Simulation summary

[DD-r2SCAN] cubic Y2O3 (Ia-3), Ca on Y's site next to F on O's site, in its lowest form at each charge (remark: not checked against measurements): lowest eigenvalue of the elastic dipole tensor in charge state 0 (positive for lattice expansion) = 1.6 eV, P2 (q = 0), elastic dipole tensor eigenvalue with P1 ≤ P2 ≤ P3 (positive for expansion) = 2.3 eV, P1 in the 0 charge state (elastic dipole principal values ordered P1 ≥ P2 ≥ P3, positive for dilatation of the crystal) = 2.7 eV
[r2SCAN+rVV10] BF₃ on the clean bixbyite In₂O₃(111) surface, molecular adsorption, coverage 0.56 nm⁻²: shortest interfacial F-In bond, adsorbate F to substrate In = 2.19 angstrom, shortest interfacial B-O bond, adsorbate B to substrate O = 1.46 angstrom, largest change in B-F bond length on adsorption = 0.234 angstrom
[harmonic transition-state theory on optB88-vdW//rev-vdW-DF2] CH₃C(CH₂)CH₃* → CH₃C(CH₂)CH₂* + H* on Hf/N-terminated HfN(100) (remark: the same calculation in rev-vdW-DF2 missed its lab check on barriers): lg(k_fwd/s⁻¹) at 200 °C = 4.1, lg(k_fwd/s⁻¹) at 300 °C = 5.6, lg(k_fwd/s⁻¹) at 400 °C = 6.6, log10 kb (s⁻¹ per site, unit coverages) at 300 °C = -1.5, log10 γ at 300 °C, γ = reaction probability per gas-surface collision = -1.6
[ωB97M-V/SMD//B3LYP-D4 with no outer waters] aqueous conversion of [Sn(C2H6O7P2)(OH)(H2O)]⁻ (distorted seesaw, singlet, ligand bound by 2 phosphoryl O, protonated at alcohol O and phosphoryl O ×2) to [Sn(C2H6O7P2)(OH)]⁻ (trigonal pyramidal, singlet, ligand bound by 2 phosphoryl O, protonated at alcohol O and phosphoryl O ×2), balanced by liquid water; ligand, in any protonation state: 1-hydroxyethane-1,1-diphosphonate (remark: not checked against measurements): ΔG°(25 °C) = -5.5 kJ mol⁻¹
[r2SCAN+rVV10] Co adatom on Zn(0001) (remark: the adatom is metastable, as it's lower once it enters or rearranges the surface; functionals disagree on its spin): nearest-neighbor Zn distance at the lowest-energy site = 2.36 angstrom, height h at the preferred adsorption site, above the top atom of the clean surface = 1.67 angstrom, Bader charge in the ground-state adsorption site = 0.01 e, adatom spin moment magnitude (Hirshfeld) at the preferred adsorption site = 2.17 μ_B
[RPBE//rev-vdW-DF2] fragmentation of surface-bound SiH₃SiH₂ into SiH₃ and SiH₂ adsorbates on Si-terminated Mo₃Si(110) after preadsorption of 4.4 × 10¹⁴ Cl atoms/cm², in-plane cell area 1.35 nm² (remark: the layer rearranges into a higher form than its reference, and a lower one may exist; an adsorbate has partly split; an adsorbed state may be short-lived): barrier height from the adsorbed reactant to the transition state = 0.34 eV
[RPBE] Ge adatom on Rh(100) (remark: not checked against measurements): adsorption energy relative to the free atom (negative = bound) = -5.181 eV
[PBE0-D3(BJ)//ωB97X-D3(BJ)] gaseous NbCl5(NMe3), name: pentachloro(trimethylamine)niobium (remark: not checked against measurements): ionization energy without geometry relaxation = 10.04 eV, adiabatic IE to a weakly bound cationic complex of fragments = 8.04 eV, vertical electron affinity = 2.49 eV, electron affinity E(optimized neutral) − E(optimized anion) = 2.86 eV, anion vertical detachment energy = 3.06 eV
[HSE06 on r2SCAN geometries] InGaZnO₄ in the amorphous state, O atom (bonded to 2 In, 1 Ga and 1 Zn; 3.46 Å from the defect) at an O vacancy with one H 4.2 Å away (charge -1; as H on metal; the missing O was bonded to 2 In, 1 Ga and 1 Zn; the metals nearest to the vacant site are In at 1.6 Å, In at 2.0 Å, Zn at 2.2 Å, Ga at 3.3 Å and Ga at 3.4 Å) (remark: such values missed their lab check; a learned potential made the glass; metals trap two of the electrons, and in HSE06 such forms are almost never as stable as charge +1): C_Q(¹⁷O) = -2.35 MHz
[r2SCAN with semicore states] amorphous Ga-Zn-O with Ga:Zn = 1:1, O atom (bonded to 2 Ga and 1 Zn at 1.87 to 1.95 Å), no defects, quench #8 (remark: such values missed their lab check; a learned potential made the glass): C_Q(¹⁷O) = 5.70 MHz
[HSE06 on r2SCAN geometries] amorphous 1:4:1 indium-gallium-zinc oxide, O atom (bonded to 3 Ga; 3.20 Å from the defect) at an O vacancy (charge +2; the missing O was bonded to 1 In, 1 Ga and 1 Zn; nearest metals Zn at 2.2 Å, In at 2.4 Å, Ga at 2.7 Å, Ga at 3.2 Å and Ga at 3.8 Å) (remark: such values missed their lab check; a learned potential made the glass): C_Q(¹⁷O) = 6.35 MHz
[r2SCAN+rVV10] a free-standing (111) film of 2 cation layers cut from polar orthorhombic (Pca21) HfO2, polar axis c, with 4 × (O replaced by 2 F) on each face per 45 Å² cell (remark: not checked against measurements; it may have no barrier to the lower form; only metastable): mean bond distance from O to its 3 nearest-neighbor cations at the surface the polarization points toward = 2.13 angstrom, mean Bader charge qB of μ_3-O at the surface on the positive side of the polarization = -1.29 e, mean bond distance from O to its 4 nearest-neighbor cations at the surface the polarization points toward = 2.21 angstrom, mean Bader charge qB of μ_4-O at the surface on the positive side of the polarization = -1.32 e
[r²SCAN] Cu₂Al₃ intermetallic (P3̄m1), unsupported (101̄0) film with a thickness of 1.84 nm, made, thickness 16 atomic layers, two Al-terminated surfaces, T = 300 K, I ∥ [0001] (remark: not checked against measurements): ballistic conductance normalised to width = 9.53 G₀/nm, Sharvin conductance per unit area = 0.400 ×10¹⁵ S/m², ballistic conductance per area normalized to the bulk value = 0.753, σ/σ_bulk in the constant relaxation time approximation with τ = τ_bulk = 0.447
[r2SCAN+rVV10] monoclinic ZrO₂, space group P21/c, doped with holmium (18.8% of cation sites) and containing 4.69% compensating oxygen vacancies, relaxed lattice parameters and positions (zero stress), one Zr₂₆Ho₆O₆₁ SQS, no configurational averaging (remark: not checked against measurements): mean optical dielectric constant = 4.65
[r²SCAN] amorphous 2:3:1 indium-gallium-zinc oxide, 12 O atoms (those within 4 Å of the defect) at an O vacancy (charge 0; the missing O was bonded to 1 In and 2 Ga; nearest metals Ga at 1.6 Å, In at 1.7 Å, Ga at 2.8 Å, Ga at 3.2 Å and Ga at 3.6 Å) (remark: not checked against measurements; a learned potential made the glass; includes a lasting rearrangement of the glass): mean initial-state ΔEB(O 1s) relative to the same atoms with no defect = -0.02 eV
[r2SCAN-D4//ωB97X-D3(BJ)] gas-phase ion-pair formation e⁻ + As(NHMe)3 → As(NHMe)2⁻ + NHMe⁺ (rearranged) + e⁻ (remark: not checked against measurements): reaction threshold energy from thermochemistry at 0 K = 7.99 eV
[HSE06] V_Si near the interface of HfO₂/SiO₂ on Si(110), interface 1: upper (110) face of Si next to SiO₂, distance into Si: 4.4 Å, site coordination: 4 Si (remark: one site in one model; one charge is only metastable; a nearby site is lower; a lower state of another sort isn't counted; this method missed its lab check): thermodynamic charge-state transition energy (+2/+1) from the top of the silicon valence band = -0.15 eV, trap level depth Ec − Et for the +2/+1 transition, relative to Ec of silicon = 1.28 eV, E(+2/+1) − EV, with EV of amorphous SiO₂ = 3.40 eV, Ec − E(+2/+1), amorphous SiO₂ = 4.08 eV, E(+2/+1) − EV, with EV of amorphous HfO₂ = 2.71 eV, Ec − E(+2/+1), amorphous HfO₂ = 2.84 eV
[HSE06 at r2SCAN's lattice] wurtzite gallium nitride (P6₃mc), (Ge_{Ga} + Nᵢ) complex, net charge +1, C1 with pseudo-Cs symmetry: length of the defect's N-N bond = 1.329 angstrom
[ωB97M-V/SMD//B3LYP-D4] the aqueous cleavage of the Ge-Ge bond of GeH2(GeH3)-GeH3 (a cluster model of germanium) by HF2⁻, 6 further explicit waters, etchant at 1 mol/L, direct path with no adduct (remark: this method missed its lab check; no saddle was found, so a constrained structure stands in for it): electronic energy of the first transition state relative to the separated reactants (Ge-F forms, Ge-Ge breaks and 2 H transfers) = 103.6 kJ/mol
[r2SCAN with semicore states] amorphous 1:1:4 indium-gallium-zinc oxide, O atom (bonded to 1 In, 1 Ga and 2 Zn at 1.87 to 2.16 Å), no defects, quench #5 (remark: such values missed their lab check; a learned potential made the glass): C_Q(¹⁷O) = -2.41 MHz
[r2SCAN+rVV10] a free-standing (011) film of 8 cation layers cut from polar orthorhombic (Pca21) ZrO2, polar axis c, with 2 × (O replaced by 2 F) on each face per 38 Å² cell (remark: not checked against measurements; the bare film is only metastable; it may have no barrier to the lower form; only metastable): ionization energy shift with respect to the bare film (referenced to the bulk band edge, average of both faces) = 3.34 eV
[LC-ωPBE-D3(BJ)/SMD//B3LYP-D4] the aqueous cleavage of the Si-O bond of Si(NH2)2(OH)-OSiH3 (a cluster model of silicon oxynitride) by HF with H3PO4, 3 further explicit waters, etchant at 1 mol/L, its parts already together, associative path (remark: this method missed its lab check): Gibbs free energy of the fourth intermediate (adduct) relative to the separated reactants at 25 °C = -76.8 kJ mol⁻¹, relative Gibbs energy of intermediate 5 (adduct, 25 °C, separated reactants = 0) = -68.1 kJ mol⁻¹, Gibbs free energy of TS6 (Si-O bond cleavage) relative to the separated reactants at 25 °C = -38.1 kJ mol⁻¹, ΔG(separated reactants → product complex) at 25 °C = -74.2 kJ mol⁻¹
[HSE06] YAl₃N₄ (yttrium aluminum nitride) (Cm), vanadium replacing Y, atomically ordered alloy (remark: this method missed its lab check on levels): zero-phonon line for electron capture in charge state +2 = 2.41 eV, lattice relaxation energy for electron capture by the +2 charge state = 0.74 eV, mean phonon energy Eph for capture of an electron by the +2 charge state = 97 meV, lower bound on the Huang–Rhys factor S for electron capture in charge state +2 = 7.7, classical activation energy for non-radiative electron capture by a centre of charge +2 = 0.94 eV, luminescence peak if a centre of charge +2 captures an electron radiatively = 1.67 eV
[r²SCAN] zinc sulphide (F4̄3m), Cu substituting for Zn at the Zn core of a 30° Shockley partial, Burgers vector 1/6⟨112⟩, line along ⟨110⟩, glide plane (111), core structure: glide set, unreconstructed, one defect per 15.2 Å of line: dNN(Cu), bulk, q = -1 = 2.30 angstrom, Lowdin charge of Cu, bulk defect in charge state -1 = 0.68 e
[HSE06 on r2SCAN geometries] Zn₂SnO₄ (P₄₁₂₂) doped to 3.1×10²¹ cm⁻³ with Ti on the Zn sublattice (12.5% of sites), neutral dopants periodically arranged on sites with 6-fold oxygen coordination, undoped lattice constants from r2SCAN, SOC omitted (remark: not checked against measurements; the valence band edge is ill-defined): doping-induced valence-band-edge shift ΔEv for the lowest split component (majority spin) = -0.143 eV, spectral wt. (lowest VB-edge sublevel, maj. spin) = 48 %, majority-spin VB edge shift (doped − undoped), second-lowest split level = 0.055 eV, majority-spin spectral weight of the second-lowest VBM sublevel = 24 %
[RPBE on r2SCAN geometries] Ge on W's site in amorphous Ta40W35Si25, mean over sites (remark: not checked against measurements; a learned potential made the glass; only 2 sites gave a value): substitution energy relative to bulk Ge and bulk W = 0.39 eV
[RPBE//rev-vdW-DF2] cyclo[CH(SiI)CHCHCHCH] on the Si-terminated (021) surface of C49-TiSi₂ (a < c < b setting) (remark: the same calculation in rev-vdW-DF2 missed its lab check; some starts fell apart, so it may be short-lived): formation energy with HI(g), SiH₄(g), CH₄(g) and H₂(g) as reference species = 5.78 eV
[HSE06 on r2SCAN geometries] amorphous 3:1:2 indium-gallium-zinc oxide, Zn atom (neighbours O at 1.95, 2.02 and 2.03 Å; H at 1.75 Å; nearest metal In at 2.93 Å; 1.74 Å from the defect) at an O vacancy holding one H (charge -1; as H on metal; the missing O was bonded to 1 In and 3 Zn; nearest metals Zn at 1.7 Å, Zn at 1.9 Å, In at 2.0 Å, Zn at 2.1 Å and Zn at 3.3 Å) (remark: such values missed their lab check; a learned potential made the glass; it may ionize in a larger cell; metals trap two of the electrons, and in HSE06 such forms are almost never as stable as charge +1): ⁶⁷Zn quadrupole coupling C_Q (eQV_zz/h) = -16.0 MHz, EFG asymmetry parameter η = 0.82
[DD-RSH-CAM] ScAl₇N₈ (scandium aluminum nitride) (Cm), point defect Pd_{Al}, ordered compound, not a random alloy, Wyckoff site 2a, 4 × N at d_avg = 1.91 Å: maximum stable charge state = 2 e, lowest stable charge state = -3 e
[optB88-vdW//rev-vdW-DF2] CH₃CHC* → CH₂CHC* + H* step on Al-terminated D0₂₃-ZrAl₃(110) (remark: not checked against measurements): ΔEr (each adsorbed species calculated separately) = 0.11 eV
[LAK with a full core hole on r2SCAN geometries] amorphous 1:3:6 indium-gallium-zinc oxide, O atom (neighbours Ga at 1.82 Å (which has 4 O), Zn at 1.91 Å (4 O), Zn at 1.97 Å (4 O)), quenched sample no. 6, free of defects, convolved with a 1 eV broadening function, energies calibrated on the observed peak of ZnO (remark: such values missed their lab check; a learned potential made the glass): oxygen K-edge XAS onset (0.25 Mb cross-section threshold) = 532.21 eV, normalized first moment of the O K-edge XAS spectrum over 528–548 eV = 538.55 eV, position of the 1st of 2 absorption peaks at the O K edge = 535.4 eV, energy of the 2nd of 2 peaks in the O K-edge XANES = 543.2 eV
[CCSD(T)//ωB97X-D3(BJ)] gas-phase dissociative electron attachment e⁻ + SiMe3(CH2tBu) → SiMe3⁻ + CH2tBu (remark: not checked against measurements): reaction threshold energy from thermochemistry at 0 K = 2.88 eV